crystal & symmetry & theory & result & experimental value \\
\hline
CaLaCrVO6 & Pc & r²SCAN+U & shear modulus 97.0 GPa; Young's modulus 249 GPa; Poisson ratio 0.28; density 5.55 g/cm³; hydrostatic bulk modulus 190 GPa; universal anisotropy index 0.06 & - \\
ScRuAuZn & Pmmm & DFT (r2SCAN) & colour CIELAB (L*) 80; colour CIELAB (a*) 2; colour CIELAB (b*) 4; colour CIELAB (C*) 5 & - \\
NbMnRhGa & F-43m & DFT (r2SCAN) & states at the Fermi level per eV per atom of its element (Nb 4d) 0.76; states at the Fermi level per eV per atom of its element (Mn 3d) 0.97; states at the Fermi level per eV per atom of its element (Rh 4d) 0.58; states at the Fermi level per eV per atom of its element (Ga 4s) 0.037; states at the Fermi level per eV per atom of its element (Ga 4p) 0.18 & - \\
CrTeCl & P3m1 & r²SCAN+rVV10 & distance to the next valence band of its spin 0.00 eV & - \\
Ag4Zn & I4/mmm & DFT (r2SCAN) & plasma frequency 8.62 eV; rms Fermi velocity 13.5 ×10⁵ m/s; resistivity times mean free path 9.25 ×10⁻¹⁶ Ω m²; lowest plasma frequency 8.52 eV; highest plasma frequency 8.82 eV; resistivity times mean free path along best axis 9.05 ×10⁻¹⁶ Ω m² & - \\
MgIn2SnBr6 & R3 & r²SCAN+rVV10 & electron density of states mass 1.4 m_e; effective density of conduction states at 300 K 4.1e+19 per cm³; distance to the next conduction band 0.52 eV; hole mass 1.9 m_e; hole density of states mass 6.2 m_e; effective density of valence states at 300 K 3.9e+20 per cm³ & - \\
BaCaZnS3 & Cmcm & DFT (r2SCAN) & electron density of states mass 0.54 m_e; effective density of conduction states at 300 K 9.9e+18 per cm³; distance to the next conduction band 0.35 eV; hole mass 1.2 m_e; hole density of states mass 1.9 m_e; effective density of valence states at 300 K 6.3e+19 per cm³ & - \\
CuNiGaF6 & P-31c & r²SCAN+U & computed least direct gap 0.39 eV & - \\
La2SiTe & R-3m & r²SCAN+rVV10 & bulk modulus 57 GPa & - \\
C14H15FN2O2S & P-1 & r²SCAN+rVV10 & computed band gap 3.1 eV & - \\
SrCaSiS4 & P21/m & DFT (r2SCAN) & formation energy -1.8 eV per atom & - \\
LaY2S4 & Cmcm & DFT (r2SCAN) & mean interband ε2 from 800 to 2500 nm 7.5 & - \\
Zr5Ga2Sb2 & Cmce & DFT (r2SCAN) & electrons per atom (filled shells, Zr 4d) 3.1; band centre from the Fermi level (filled shells, Zr 4d) -1.77 eV; electrons per atom (filled shells, Ga 4s) 1.1; band centre from the Fermi level (filled shells, Ga 4s) -6.63 eV; electrons per atom (filled shells, Ga 4p) 2.5; band centre from the Fermi level (filled shells, Ga 4p) -2.15 eV & - \\
La4Ir2Au & Pnma & DFT (r2SCAN) & mean Bader charge (La) 1.35 e; mean Bader charge (Ir) -1.97 e; mean Bader charge (Au) -1.48 e & - \\
ScHfAg & C2/m & DFT (r2SCAN) & states at the Fermi level 0.72 per eV per atom & - \\
AgCrHfS4 & P2/m & DFT (r2SCAN) & largest spin moment within a sphere 2.76 μB & - \\
TiPt2Zn & Pmmn & DFT (r2SCAN) & colour CIELAB (L*) 78; colour CIELAB (a*) 1; colour CIELAB (b*) 3; colour CIELAB (C*) 3 & - \\
RuSe2 & Pnnm & DFT (r2SCAN) & energy above hull 13 meV/atom; cohesive energy 4.30 eV/atom; density 7.80 g/cm³ & RuSe2 (Pa-3): cohesive energy 4.59 eV per atom (heats of formation); RuSe2 (pyrite, Pa-3): density 8.25 g/cm³ \\
ScSn2 & I41/amd & DFT (r2SCAN) & interband ε2 (0.5 eV) 107; interband ε2 (0.75 eV) 62; interband ε2 (1 eV) 41; interband ε2 (1.25 eV) 34; interband ε2 (1.5 eV) 31; interband ε2 (2 eV) 23 & - \\
RbNaZnBr4 & P21/m & hybrid DFT (HSE06) & computed band gap 4.9 eV & - \\
SrCa2Pd6Pt3 & R-3m & DFT (r2SCAN) & width of hyperbolic range 0.00 eV; mean interband ε2 from 800 to 2500 nm 44 & - \\
Pt(SO4)2 & C2/m & r²SCAN+rVV10 & electron density of states mass 2.9 m_e; effective density of conduction states at 300 K 1.3e+20 per cm³; distance to the next conduction band 0.25 eV; hole mass 5.4 m_e; hole density of states mass 7.8 m_e; effective density of valence states at 300 K 5.5e+20 per cm³ & - \\
ScW2Mo8 & C2/m & DFT (r2SCAN) & mean Bader charge (Sc) 1.34 e; mean Bader charge (W) -0.09 e; mean Bader charge (Mo) -0.15 e & - \\
Cs2CdZn2S4 & C2/m & r²SCAN+rVV10 shifted to the HSE06 gap & refractive index at long wavelengths 2.20; electronic permittivity 4.82; refractive index at 589 nm 2.29; birefringence at long wavelengths 0.060; birefringence at 589 nm 0.073; Abbe number 18 & - \\
CsRbHfO3 & C2/c & r²SCAN shifted to the HSE06 gap & refractive index at long wavelengths 1.76; electronic permittivity 3.10; refractive index at 589 nm 1.79; birefringence at long wavelengths 0.056; birefringence at 589 nm 0.058; Abbe number 43 & - \\
CsAuPb2 & Cmcm & DFT (r2SCAN) & nearest neighbours (Au–Pb) 2.94 Å; nearest neighbours (Cs–Pb) 3.88 Å & - \\
TlBiCu2Cl6 & R-3 & r²SCAN+rVV10 & distance to the next valence band 0.00 eV & - \\
Na2WF7 & C2/c & r²SCAN+U & electrons per atom (filled shells, W 5d) 2.9; band centre from the valence band top (filled shells, W 5d) -5.67 eV; electrons per atom (filled shells, F 2p) 5.6; band centre from the valence band top (filled shells, F 2p) -4.78 eV & - \\
La2Pt8Sn & Amm2 & DFT (r2SCAN) & colour CIELAB (L*) 80; colour CIELAB (a*) 1; colour CIELAB (b*) 5; colour CIELAB (C*) 5 & - \\
C7H9FO2 & C2/c & r²SCAN+rVV10 & formation energy -0.4 eV per atom & - \\
Tl2PbCl8 & C2/m & hybrid DFT (HSE06) & computed band gap 2.9 eV & - \\
HfAl7 & Fm-3m & DFT (r2SCAN) & states at the Fermi level per eV per atom of its element (Hf 5d) 0.92; states at the Fermi level per eV per atom of its element (Al 3p) 0.30 & - \\